Compound	Symmetry	Case	observed	Theory	Remark	Result
ZrHfSi2O8	Cmmm	-	-	GGA-PBE	-	calculated band gap 1.63 eV
titanium tetrachloride	P2/c, No. 13	-	-	optB88-vdW	-	shear modulus (Hill average) 9.29 GPa; Young's modulus (Hill average) 23.61 GPa
MgCdZnO₃	P3m1, No. 156	(112̄0) surface, 8.4 Å film	-	GGA-PBE	-	mean distance to the nearest neighbour 1.981 Å; distance between the film's outermost nuclei 7.299 Å; shortest distance between two atoms 1.883 Å
ordered Ta₀.₂₅Nb₀.₇₅O₂	Cmmm, No. 65	(010) surface, 10.4 Å film	-	r²SCAN	-	density of states within about 0.2 eV of the Fermi level 0.403 states/eV per atom
Ge₂MoCrTe₆	R3, No. 146	2D sheet, 2 layers	-	GGA-PBE	-	density of states within about 0.2 eV of the Fermi level 0.268 states/eV per atom; spin polarisation near the Fermi level 0.32 %; largest spin moment on one atom 3.144 μB
ZnIn2Se4	I-4	-	a = 5.711, c = 11.42 Å (defect chalcopyrite, 298 K)	GGA-PBEsol	-	lattice constant a 5.679 Å; lattice constant c 11.51 Å
CsCl-type nickel monoaluminide	-	(110) surface, 4.1 Å film	bulk NiAl (CsCl structure, Pm-3m): band gap 0 eV (metallic, no gap)	WC	-	calculated band gap 0.00 eV
ScAu₃	P6₃/mmc, No. 194	Auᵢ× center, 24-atom cell, Sc-rich	-	RPBE	doubtful: it includes the strain energy of another functional's geometry	formation energy 4.07 eV
AgAl	R3̄m, No. 166	(101̄1) surface, 5.1 Å film	-	r²SCAN	doubtful: it includes the strain energy of another functional's geometry	surface energy 0.90 J/m²
lithium gallium telluride	-	(112̄0)-oriented slab, about 11 Å thick (on the ordered crystal's own axes)	-	optB86b-vdW	-	calculated band gap 0.62 eV
Au₃CuSn₄	C2/m, No. 12	-	-	GGA-PBE	-	lattice constant a 13.31 Å; lattice constant b 4.385 Å; lattice constant c 7.549 Å; density 10.33 g/cm³; mean distance to the nearest neighbour 2.763 Å; β of the conventional cell 124.5 °
zirconium nitride	P6₃/mmc, No. 194	(101̄0) surface, 13.8 Å film	ZrN (Fm-3m): work function 3.9 eV	GGA-PBE	-	work function 3.40 eV